compound; symmetry; case; functional; cubic forces at classical thermal displacements percent of harmonic; four phonon percent of heat carrying phonons scattering; tunnelling percent of conductivity
Er2OS2; P2_1/c; at 300 K; r²SCAN; 15; 5; 6